| compound | case | method | remark | quadrupole coupling C_Q of ¹⁷O [MHz] |
|---|---|---|---|---|
| amorphous indium gallium zinc oxide with an atomic ratio of In:Ga:Zn = 4:1:1 | O atom (bonded to 3 In and 1 Ga; 3.36 Å from the defect) at interstitial H (charge -1; as a hydroxyl; nearest metals In at 2.4 Å, In at 2.5 Å, In at 2.8 Å, In at 2.9 Å and In at 2.9 Å) | LAK on r²SCAN geometries | such values missed their lab check; a learned potential made the glass; it may ionize in a larger cell; metals trap two of the electrons, and in HSE06 such forms are almost never as stable as charge +1; includes a lasting rearrangement of the glass | 1.04 |